First-principles data

At the DFT-PBEsol level, the V_{F} (q = 0) defect in NbFeF6 (space group Fm-3m) (32-atom cell) shows a density of states within about 0.4 eV of the Fermi level of 0.483 states/eV per atom, a spin polarisation near the Fermi level of -98.62 %, a net spin moment of the cell of 11 μB and a largest spin moment on one atom of 3.471 μB.

According to DFT-PBEsol, Mn substituting for Cu in SrCu4Sn (space group F-43m) (1 in 16) (remark: doubtful: the moment doesn't fit the electron count, so bands are partly filled on this k-mesh) has a net spin moment of the cell of 4.223 μB and a largest spin moment on one atom of 3.491 μB.

At the DFT (r2SCAN) level, the V_{C} (q = 0) defect (site 3 of 3) in GaSi3C3N (space group Pm) (32-atom cell) shows a mean outward shift of the defect site's first shell of neighbours of -0.039 Å and a largest shift of a host atom of 0.222 Å.

At the DFT (r2SCAN) level, nickel arsenide sulfide (space group P2_13) shows a density of states within about 0.4 eV of the Fermi level of 0.498 states/eV per atom.